DFT results

Compound; Symmetry; Case; Theory; Remark; Result; experiment
Tl2Ba2CuO6; I4/mmm; +2.25% biaxial strain in the (100) plane; GGA-PBE; -; "electronic DOS in a window of about ±0.4 eV centered on the Fermi energy 0.120 states/eV per atom; spin polarization around the Fermi energy -4.76 %; maximum spin magnetic moment on a single atom 0.081 Bohr magnetons; energy relative to the unstrained structure 5.515 meV per atom"; -
SnPt2SSe5; -; sheet, +0.5% uniaxial strain in its plane, at right angles to a shortest lattice vector; GGA-PBE; -; "cell parameter a 3.752 Å; unit cell dimension b 19.52 Å; avg. NN distance r_NN 2.514 Å; geometric thickness (center to center of the outermost atoms) 3.024 Å; minimum first-shell distance around S 2.412 Å; longest center-to-vertex distance in the S coordination polyhedron 2.446 Å"; -
rhombohedral PdNi; No. 166; +2% biaxial strain parallel to (0001), zero out-of-plane strain; GGA-PBEsol; -; "electronic DOS in a window of about ±0.2 eV centered on the Fermi energy 1.608 states/eV per atom; average Fermi velocity 2.861 10⁵ m/s; spin polarization around the Fermi energy -78.05 %; maximum spin magnetic moment on a single atom 0.870 Bohr magnetons; energy relative to the unstrained structure 13.93 meV per atom; half-trace of the in-plane stress tensor (compression negative) 8.566 GPa"; -
rhombohedral InAlO3; No. 161; -; GGA-PBE; -; CBM effective mass 0.27 m0; -
Mo4Re; C2/m; +1% biaxial strain in the (001) plane; GGA-PBEsol; -; "cell parameter a 12.98 Å; unit cell dimension b 4.453 Å; unit-cell edge length c 2.681 Å; ρ_calc 12.34 g/cm3; avg. NN distance r_NN 2.681 Å; minimum first-shell distance around Mo 2.681 Å"; -
tetragonal LiLaTi2O6; No. 121; under an applied pressure of 6 GPa; r²SCAN; doubtful; hole eff. mass (directional harmonic avg.) 2.489 m0; -
tetragonal ErCuNiSi2; No. 119; -; GGA-PBE; -; formation energy -0.68 eV atom⁻¹; -
HfSi5C4Ge2; Pmm2; -0.8% biaxial strain in the (100) plane; GGA-PBE; -; theoretical bandgap 0.00 eV; -
orthorhombic GaAl2N3; No. 71; under uniaxial strain of +1.6% in the [100] direction; DFT-LDA; -; "energy relative to the unstrained structure 3.321 meV per atom; uniaxial stress (tension positive) 7.690 GPa"; -
RuCo4Si10; Immm; -; DFT-LDA; -; electronic DOS in a window of about ±0.4 eV centered on the Fermi energy 0.427 states/eV per atom; -
monoclinic Zn4Se2STe; No. 6; (010)-plane biaxial strain: -0.75%; HSE06@PBE; -; theoretical bandgap 1.80 eV; -
monoclinic Zn3As2S2Cl8; No. 12; under an applied pressure of 1 GPa; HSE06@PBE; -; theoretical minimum direct band gap 3.615 eV; -
Mg2ScTa; Pmm2; +1.6% biaxial strain in the (001) plane; GGA-PBE; -; electronic DOS in a window of about ±0.2 eV centered on the Fermi energy 0.919 states/eV per atom; -
rhombohedral SnGeIn2Te5; No. 160; -; rSCAN; -; electronic DOS in a window of about ±0.2 eV centered on the Fermi energy 0.285 states/eV per atom; -
wurtzite InN; P63mc; +3% biaxial strain in the (10-10) plane, other dimensions held; PBE+D3; -; "energy relative to the unstrained structure 23.04 meV per atom; half-trace of the in-plane stress tensor (compression negative) 7.676 GPa"; -
monoclinic ordered Sc0.75In0.25N; No. 12; C2/m site ordering, fraction of unlike pairs = 42%; GGA-PBEsol; -; atomic volume 11.5 Å³ per atom; -
orthorhombic ordered Hf0.25Zr0.75O2; No. 38; (001)-plane biaxial strain: -1.5%; PET-OMat-S+D3(BJ) (machine-learned potential); -; "energy relative to the unstrained structure 9.038 meV per atom; half-trace of the in-plane stress tensor (compression negative) -8.766 GPa"; -
Hf2ZrTi3H6; Pm; +2.4% uniaxial strain along [001], other dimensions held; SevenNet-0 (machine-learned potential); -; "energy relative to the unstrained structure 3.668 meV per atom; uniaxial stress (tension positive) 4.180 GPa"; -
trigonal Zr2VCN2; No. 164; -; SCAN; doubtful; theoretical bandgap 0.00 eV; -
BaSr2Sn3O9; P4/mmm; -; SevenNet-0 (machine-learned potential); -; atomic volume 14.2 Å³ per atom; -
tetragonal MgCo4Ge6; No. 121; -; GGA-PBE; -; "cell parameter a 6.161 Å; unit-cell edge length c 8.715 Å"; -
B2 nickel monoaluminide; -; -; GGA-PBEsol; -; "ρ_calc 6.042 g/cm3; avg. NN distance r_NN 2.482 Å; cell parameter a 2.866 Å; avg. NN distance at the Ni site (8 neighbors) 2.482 Å"; density = 5.86 g/cm³, a = 2.887 Å (298 K)
CuGaSe2; P4/mmm; +3% uniaxial strain along [001], other dimensions held; DFT-LDA; -; "electronic DOS in a window of about ±0.2 eV centered on the Fermi energy 0.418 states/eV per atom; average Fermi velocity 7.330 10⁵ m/s"; -
InSbSeTe2; -; nanosheet, biaxial in-plane strain ε = +6%; revPBE; without LO-TO splitting; highest phonon wavenumber at q = 0 (without LO–TO splitting) 148 cm^-1; -